Simulation summary

formula  case  functional  remark  result
H-covered Si(001)-2×1  reaction SnCl4(g) + H* → SnCl3* + HCl(g) (exchange with a surface group; the two bonds swap partners) at a surface Si atom, 2.36 nm² cell  transition-state theory on r2SCAN+rVV10  not checked against measurements; a higher saddle may lie on the way; other bonds change too  log10[k(800 °C)/s⁻¹], starting from the adsorbed state 8.2; log10[k(1000 °C)/s⁻¹], starting from the adsorbed state 9.0
clean Si(001)-2×1  reaction SbH3(g) → SbH2* + H* (dissociative adsorption; SbH2 goes to the Si atom and H to the Ge atom) at the two atoms of one dimer (bare Si and bare Ge), 2.36 nm² cell  transition-state theory on rev-vdW-DF2//r2SCAN+rVV10  r2SCAN+rVV10 missed its lab check on barriers; a lower path may exist  log10[k(800 °C)/s⁻¹], starting from the adsorbed state 9.7; log10[k(1000 °C)/s⁻¹], starting from the adsorbed state 10.1
amorphous SiO2 surface with 1.4 free OH/nm²  etch step (*O)3SiF + HF(g) + HF(g) → (*O)2SiF2 + *OH + HF(g) (HF breaking the Si-O back bond, with a second HF as the proton's relay), at the Si atom initially bonded to one F (1.58 Å) and three O (1.62, 1.64, 1.66 Å), 1.66 Å bond cleaved, 1.45 nm² surface cell  transition-state theory on HSE06-D3(BJ)//r2SCAN+rVV10  r2SCAN+rVV10 missed its lab check on barriers; a lower adsorbed state, with the proton already passed, may exist; one patch of a glass that a learned potential made; one site of one small amorphous model; the surface is metastable, as it has a lower form  log base 10 of the per-second reaction rate constant of the adsorbed species at 25 °C -3.6; log base 10 of the per-second reaction rate constant of the adsorbed species at 250 °C 3.4; log base 10 of the per-second reaction rate constant of the adsorbed species at 600 °C 7.1